We ran ωB97X-D3(BJ) on the transition state for conversion of Ga(CH3O)(CH3)2 and CH3OH into Ga(CH3O)2(CH3) and CH4 by homogeneous vapor-phase protonolysis (on the singlet surface) and found that its H-C distance (forming bond) is 1.42 Å and its H-C Mayer bond order (forming bond) is 0.45.
We ran DFT (r2SCAN) on the recoil ejection of SiCl from the surface of β-Si3N4 (0001) with surface densities of 6.0 Cl and 6.0 NH per square nanometre (surface-normal impulse toward the vacuum on all of SiCl, linked to the slab by 3 Si–N bonds, its Si located 1.80 Å below the uppermost atom, 1.50 nm² cell at 0 K) (remark: not checked against measurements) and found that its frozen-atom removal energy (to take neutral SiCl far away with every atom frozen) is 12.67 eV.
When InP (F-43m) at a substitutional Ga doping level of 6.1×10²⁰ cm⁻³ (In-site dopant fraction x = 3.12%) (neutral dopants in a periodic supercell, lattice constants fixed at the undoped r2SCAN+rVV10 values, without SOC) is calculated with LAK on r2SCAN geometries (remark: not checked against measurements), the band velocity relative to the undoped band's (corrected for the array's band folding, conduction band, at the level that one electron per dopant would reach) is 1, the spectral weight kept by the unfolded band (conduction band, at the level that one electron per dopant would reach) is 98 %, the share of the band on Ga (conduction band, at the level that one electron per dopant would reach) is 2.2 % and the share of the band on the replaced atom before doping (conduction band, at the level that one electron per dopant would reach) is 1.9 %.
When Cl at the Ir/TaN coincidence phase boundary, (111) plane of Ir against the N-terminated (0001) plane of WC-type TaN (area per solute 1.02 nm², supercell with 16:13 surface cells, rotation angle 13.9°, in-plane strains in TaN of 2.7% and 2.7%) is calculated with DFT (r2SCAN) (remark: this method missed its lab check; an idealized interface, with no sites tried inside the TaN; the fracture surfaces are metastable; the host has moments that may be an artifact), the Rice-Wang change in the work of separation per solute atom (negative if embrittling) (solute on the TaN fracture surface) is -4.30 eV and the change in the work of separation per area (solute on the TaN fracture surface) is -0.67 J/m².
When the removal of one surface atom as InCl3(g) on initially bare amorphous InGaZnO4, after adsorbing 6.0 HCl per nm² (1.16 nm² cell) is calculated with HSE06//r2SCAN+rVV10 (remark: not checked against measurements; a rebuilt layer, which a real surface needn't reach; an upper bound; one patch of a glass that a learned potential made), the removal energy (at the easiest site found, with any ligands taken from the surface) is 3.51 eV.
When the Sb vacancy in zinc-blende AlSb (q = +1, defect density 1×10²⁰ cm⁻³, without phonon-carrier scattering) is calculated with r2SCAN + T-matrix and Boltzmann transport (remark: this method missed its lab check on dopants that give free carriers; the defect's scattering is probably a little low; a lower structure may have been missed; this charge state may not be the stable one), the lattice thermal conductivity at 200 K is 17.5 W/(m K), the lattice thermal conductivity at 400 K is 11.4 W/(m K) and the lattice thermal conductivity at 600 K is 8.83 W/(m K).
When the reaction H2O* → OH* + H* on Mo(321) precovered with 2.7 CH2CHCH2 per nm² (1.11 nm² cell) is calculated with optB88-vdW//rev-vdW-DF2 (remark: the same calculation in rev-vdW-DF2 missed its lab check on clean surfaces' barriers; the layer rearranges into a higher form than its reference, and a lower one may exist), the activation barrier from the adsorbed reactant is 0.27 eV.
We ran BEEF-vdW on rev-vdW-DF2 geometries on an ordered monolayer of the alcohol C10H5F17O (R-OH → RO* + ½ H2, R = 1H,1H,2H,2H-perfluorodecyl) on bare Pt(111) substrate (remark: not checked against measurements; a small difference, which magnifies errors) and found that its reaction energy per added molecule (on going from 2.50 to 3.00 per nm², negative if favourable) is 0.7 eV and its reaction energy per added molecule (on going from 3.00 to 3.75 per nm², negative if favourable) is 0.0 eV.